crystal, symmetry, theory, remark, energy of mixing from La2PtCu3 and La2PtAg3 in the Pmm2 structure [meV/atom]
orthorhombic La4Pt2Cu3Ag3, "Fmm2, no. 42", PET-OMat-S (machine-learned potential), doubtful: the cell and its end members may not have kept one structure, 15.10